titanium vanadium oxide (Ti<sub>2</sub>VO<sub>4</sub>) (Fdd2), temperature: 900, grain: 50 by r²SCAN+U → share of the heat-carrying phonons' scattering that is by four-phonon collisions at 900 K by the Boltzmann equation in r2SCAN+U 8.8 %, free path beyond which half of the heat is carried at 900 K by the Boltzmann equation in r2SCAN+U 10.0 nm
A-site-ordered perovskite YCu<sub>3</sub>Cr<sub>4</sub>O<sub>12</sub>, temperature: 900 by r²SCAN+U → share of the heat-carrying phonons' scattering that is by four-phonon collisions at 900 K by the Boltzmann equation in r2SCAN+U 15.4 %